First-principles data

LiBF4 in I41/amd, No. 141, compare: structure by PBE against the same structure -> PBE energy relative to the lower-energy structure reported in the trial 44 meV/atom